DFT results

Q: What does DFT-PBEsol give for P21/c ZrO2 co-doped with 12.5% Gd and 6.25% Ti on the cation sublattice, charge-compensated by vacancies on 3.12% of O sites (unstressed, disorder represented by a single Zr26Gd4Ti2O62 quasirandom cell) (remark: not checked against measurements; the polar phase is strongly distorted)?
A: The energy relative to the polar Pca21 phase is -21.4 meV per formula unit.

Q: What does DFT (LDA) give for titanium-doped ZrO2, monoclinic P21/c polymorph, 18.8% cation-site doping (unstressed, disorder represented by a single Zr26Ti6O64 quasirandom cell) (remark: not checked against measurements)?
A: The energy relative to the polar Pca21 phase is -53.8 meV per formula unit.

Task: estimate the HSE06 on r²SCAN+rVV10 geometries result for orthorhombic antipolar Hf0.5Zr0.5O2 (space group No. 61, Pbca) containing erbium on 12.5% of its cation sites and charge-balancing oxygen vacancies on 3.12% of its O sites (unstressed, disorder represented by a single Hf14Zr14Er4O62 quasirandom cell) (remark: not checked against measurements).
Answer: energy relative to the polar Pca21 phase 0.8 meV per formula unit

Q: What does r²SCAN+rVV10 give for orthorhombic antipolar HfO2 (space group No. 61, Pbca) containing barium on 3.12% of its cation sites and charge-balancing oxygen vacancies on 1.56% of its O sites (unstressed, disorder represented by a single Hf31BaO63 quasirandom cell) (remark: not checked against measurements)?
A: The energy relative to the polar Pca21 phase is -19.9 meV per formula unit.

Q: What does DFT-r2SCAN give for P21/c monoclinic Hf0.5Zr0.5O2 with cation-site V (6.25%) and anion-site N (3.12%) (unstressed, disorder represented by a single Hf15Zr15V2O62N2 quasirandom cell) (remark: not checked against measurements)?
A: The energy relative to the polar Pca21 phase is -56.7 meV per formula unit.

Q: What does DFT-PBEsol give for Y,Ti-codoped t-Hf0.5Zr0.5O2 (P42/nmc) with 6.25% Y and 3.12% Ti on the cation sublattice and 1.56% of O sites vacant for charge compensation (unstressed, disorder represented by a single Zr15Hf14Y2TiO63 quasirandom cell) (remark: the same calculation in r2SCAN+rVV10 missed its lab check)?
A: The energy relative to the polar Pca21 phase is 6.5 meV per formula unit.

Task: estimate the DFT (LDA) result for the antipolar Pbca phase of HfO2 with 3.12% cation-site Sc and 1.56% anion-site F substitution (unstressed, disorder represented by a single Hf31ScO63F quasirandom cell) (remark: not checked against measurements).
Answer: energy relative to the polar Pca21 phase -17.5 meV per formula unit

Q: What does HSE06 on r²SCAN+rVV10 geometries give for antipolar orthorhombic (Pbca) HfO2 with Al on 6.25% of the cation sites and compensating vacancies on 1.56% of the O sites, with the dopants filling adjacent cation planes in turn, normal to the polar phase's c axis (stress-free, Hf30Al2O63 cell) (remark: not checked against measurements)?
A: The energy relative to the polar Pca21 phase is 3.5 meV per formula unit.

Task: estimate the r²SCAN+rVV10 result for ZrO2:Ga,Nb (6.25 and 6.25 cat%, respectively) in the monoclinic P21/c phase (unstressed, disorder represented by a single Zr28Ga2Nb2O64 quasirandom cell) (remark: not checked against measurements).
Answer: energy relative to the polar Pca21 phase -29.9 meV per formula unit

Q: What does HSE06 on r²SCAN+rVV10 geometries give for tetragonal (P42/nmc) Hf0.75Zr0.25O2 (stress-free, one quasi-random Hf24Zr8O64 cell) (remark: the same calculation in r2SCAN+rVV10 missed its lab check)?
A: The energy relative to the polar Pca21 phase is 65.6 meV per formula unit.

Q: What does DFT-PBEsol give for antipolar orthorhombic (Pbca) Hf0.5Zr0.5O2 with Pb on 6.25% of the cation sites and compensating vacancies on 3.12% of the O sites (stress-free, one quasi-random Hf15Zr15Pb2O62 cell) (remark: not checked against measurements)?
A: The energy relative to the polar Pca21 phase is -14.8 meV per formula unit.

Q: What does HSE06 on r²SCAN+rVV10 geometries give for gadolinium- and tantalum-codoped HfO2, space group Pbcn (No. 60), cation-site fractions 6.25% Gd and 6.25% Ta (unstressed, disorder represented by a single Hf28Gd2Ta2O64 quasirandom cell) (remark: not checked against measurements)?
A: The energy relative to the polar Pca21 phase is -7.1 meV per formula unit.